amorphous Ga-Zn-O with Ga:Zn = 2:1, Ga atom (bonded to 4 O; 3.96 Å from the defect) at interstitial H (charge +1; as a hydroxyl; nearest metals Ga at 2.3 Å, Ga at 2.6 Å, Ga at 2.7 Å, Ga at 3.1 Å and Ga at 3.3 Å) by r2SCAN meta-GGA (remark: not checked against measurements; a learned potential made the glass; includes a lasting rearrangement of the glass; without the cell's charged background, about 0.2 eV higher per unit of positive charge; with the core hole its sign may differ) => initial-state Ga 1s binding-energy shift (relative to its element's mean in the defect-free film) -0.07 eV, initial-state Ga 1s binding-energy shift (relative to the same atom without the defect) 0.06 eV
amorphous Ga2O3, Ga atom (bonded to 5 O; 2.92 Å from the defect) at interstitial H (charge -1; as a hydroxyl; nearest metals Ga at 2.5 Å, Ga at 2.6 Å, Ga at 2.9 Å, Ga at 3.2 Å and Ga at 3.2 Å) by r2SCAN meta-GGA (remark: not checked against measurements; a learned potential made the glass; it may ionize in a larger cell; metals trap two of the electrons; without the cell's charged background, about 0.2 eV higher per unit of positive charge; with the core hole its sign may differ) => initial-state Ga 1s binding-energy shift (relative to its element's mean in the defect-free film) -0.44 eV, initial-state Ga 1s binding-energy shift (relative to the same atom without the defect) -0.29 eV
amorphous Ga-Zn-O with Ga:Zn = 1:1, Ga atom (bonded to 4 O; 3.32 Å from the defect) at an O vacancy (charge +2; the missing O was bonded to 2 Ga and 1 Zn; nearest metals Zn at 1.6 Å, Ga at 2.2 Å, Ga at 2.6 Å, Zn at 3.2 Å and Ga at 3.3 Å) by r2SCAN meta-GGA (remark: not checked against measurements; a learned potential made the glass; includes a lasting rearrangement of the glass; without the cell's charged background, about 0.2 eV higher per unit of positive charge; with the core hole its sign may differ) => initial-state Ga 1s binding-energy shift (relative to its element's mean in the defect-free film) -0.07 eV, initial-state Ga 1s binding-energy shift (relative to the same atom without the defect) 0.33 eV
InGaZnO4 in the amorphous phase, Ga atom (bonded to 4 O; 3.67 Å from the defect) at an O vacancy holding one H (charge -1; as H on metal; the missing O was bonded to 1 In, 2 Ga and 1 Zn; nearest metals Zn at 1.9 Å, Ga at 1.9 Å, In at 2.5 Å, Ga at 2.9 Å and Ga at 3.1 Å) by r2SCAN meta-GGA (remark: not checked against measurements; a learned potential made the glass; it may ionize in a larger cell; metals trap two of the electrons, and in HSE06 such forms are almost never as stable as charge +1; includes a lasting rearrangement of the glass; without the cell's charged background, about 0.2 eV higher per unit of positive charge; with the core hole its sign may differ) => initial-state Ga 1s binding-energy shift (relative to its element's mean in the defect-free film) -0.10 eV, initial-state Ga 1s binding-energy shift (relative to the same atom without the defect) 0.12 eV